Calculated properties

Zr₂Al₂O₇ with an amorphous structure, reaction Zr-O + H2O → Zr-OH + H-O of one molecule with one Zr-O bond, at one 2.18 Å bond picked for a low transition state, with the attacked Zr bonded to 6 O, and the leaving O to 3 Zr at angles of 104° and 133° to the bond, before the molecule comes
functional: r2SCAN+rVV10
remark: a learned potential made the glass
Bader charge on Zr at the site of attack: 2.66 e
net Bader charge on the departing O: -1.34 e

amorphous ZrSiO4, reaction Zr-O + H2O → Zr-OH + H-O of one molecule with one Zr-O bond, at one 2.07 Å bond picked for a low transition state, with the attacked Zr bonded to 5 O, and the leaving O to 3 Zr at angles of 99° and 155° to the bond, before the molecule comes
functional: r2SCAN+rVV10
remark: a learned potential made the glass
Bader charge on Zr at the site of attack: 2.64 e
net Bader charge on the departing O: -1.32 e